scalar-relativistic LDA run on an isolated pair of neutral Cl and Hf atoms, lowest electronic state found, head-on collision, by centre-of-mass energy (remark: not checked against measurements) finished: r_min at 300 eV = 0.815 Å, r_min at 1000 eV = 0.582 Å, r_min at 3000 eV = 0.4133 Å
LAK ΔSCF on r2SCAN geometries run on a-InGaZnO (In:Ga:Zn = 1:3:6), Zn atom (neighbours O at 1.97, 2.08 and 2.09 Å; H at 1.56 Å; nearest metal Ga at 2.97 Å; 1.56 Å from the defect) at interstitial H (charge -1; as H on metal; nearest metals Zn at 1.6 Å, Ga at 2.4 Å, Zn at 2.8 Å, Zn at 2.9 Å and Zn at 3.0 Å) (remark: not checked against measurements; a learned potential made the glass; usually not the lowest form at this charge; without the cell's charged background, about 0.2 eV higher per unit of positive charge) finished: Zn 2p XPS binding energy shift vs. the mean over Zn atoms in the defect-free film = 0.00 eV
ωB97M-V/SMD//B3LYP-D4 run on transition state in the aqueous oxidation of the Si-H bond of Si(GeH3)3-H (a cluster model of SiGe) by peracetic acid, 3 further explicit waters, etchant at 1 mol/L, one-step oxidation; at this point: Si-O forms, H-O forms, Si-H breaks, O-O breaks and H transfer (remark: probably too high, as this functional overestimates saddles with a long O-O bond) finished: Si(central)–H(leaving) Wiberg index = 0.64, intrinsic atomic orbital (IAO) charge on the Si center = 0.17 e, q_IAO(leaving H) = 0.00 e, Si-O WBO (bond being formed) = 0.11
LC-ωPBE-D3(BJ)/SMD//B3LYP-D4 run on aqueous cleavage of the Hf-O bond of Hf(OH)3-OZr(OH)3 (a cluster model of doped or mixed HfO2) by water, 3 further explicit waters, in pure water, hydrolysis (remark: this method missed its lab check; the metal has fewer neighbors than in many solids, so may react far more easily than its film; the metal may hold too few waters; ωB97M-V's barriers on metals are below measured ones; forms with a further bridge, which can be much lower, were left out) finished: Gibbs energy of activation at 25 °C taken as the largest increase from the reactants or any preceding minimum = 59.9 kJ mol⁻¹, common logarithm of the transition-state theory (TST) rate per bond per second in pure water at 25 °C = 2.3